{"formula": "4H-SiC", "case": "B-Be pair (B(Si)–Be(Si)), 4H, q = -1, C1 defect symmetry", "xc": "DFT (r2SCAN)", "defect bond length d_B-C (shortest) [Å]": 1.599, "interatomic distance d_Be–C from the defect Be, averaged over 3 adjacent C atoms [Å]": 1.798, "net integrated spin magnetization [μB]": 0}